1. HfZrO4 (P21), K on Zr's site, an ordered alloy: DD-RSH-CAM (remark: a further charge may be stable) most positive stable charge state 1 e, lowest stable charge state -3 e
2. magnesium aluminium oxide spinel, interstitial Zn atom: r²SCAN with HSE06 band edges (remark: a lower state may be missing; a further charge may be stable) most positive stable charge state 2 e
3. ordered Mg0.5Zn0.5Se (P-4m2, #115), Sc atom occupying a Zn lattice site, alloy with an ordered atomic arrangement: HSE (remark: a further charge may be stable; this method missed its lab check) most positive stable charge state 1 e, lowest stable charge state 0.00 e
4. MgZnO2 (Pmc21), Ir on Zn's site, an ordered alloy: DD-RSH-CAM (remark: a further charge may be stable) most positive stable charge state 3 e, lowest stable charge state -1 e